Simulation summary

r²SCAN+rVV10 gives a freestanding Hf₀.₅Zr₀.₅O₂ membrane with (011) faces and 8 cation layers, derived from the polar oIII polymorph (Pca2_1) ([001] polar axis, Hf and Zr on alternating atomic planes, NH₃ adsorbed on both surfaces at 1 per 37 Å² each) (remark: not checked against measurements; includes the effect of the field from its faces' net charge; the bare film is only metastable; it may have no barrier to the lower form; only metastable) an energy change from the bare film (per NH3 taken up, negative if favorable) of -1.416 eV.